Computed values

Sb-doped 2H-MoSe2 (P63/mmc) with 2.08% of Se sites substituted (6.7×10²⁰ cm⁻³), bulk layered crystal, periodic array of neutral dopants, at the undoped r2SCAN+rVV10 lattice, no spin-orbit coupling by TASK on r²SCAN+rVV10 geometries (remark: not checked against measurements) → computed undoped host band gap 1.223 eV
Si3Ge (P-4m2) with Mg on 2.08% of the Si sites (7.5×10²⁰ cm⁻³), ordered alloy, periodic array of neutral dopants, site beside 2 Si and 2 Ge, at the undoped r2SCAN lattice, site symmetry mm2, no spin-orbit coupling by LAK on r²SCAN geometries (remark: not checked against measurements) → computed undoped host band gap 0.929 eV
Zn2SnO4 (P4122) with 25% Mo substitution for Sn (3.1×10²¹ cm⁻³), periodic array of neutral dopants, at the undoped r2SCAN lattice, no spin-orbit coupling by LAK on r²SCAN geometries (remark: not checked against measurements) → computed undoped host band gap 2.266 eV
Zn-site-doped ZnO (P63mc, [V]/([V]+[Zn]) = 6.25%, N_V = 2.6×10²¹ cm⁻³), periodic array of neutral dopants, at the undoped r2SCAN lattice, no spin-orbit coupling by r²SCAN (remark: not checked against measurements) → computed undoped host band gap 1.232 eV
GaAs:Hf (F-43m, N_Hf = 6.9×10²⁰ cm⁻³, 3.12% of Ga sites), periodic array of neutral dopants, at the undoped r2SCAN lattice, no spin-orbit coupling by TASK on r²SCAN geometries (remark: not checked against measurements) → computed undoped host band gap 1.550 eV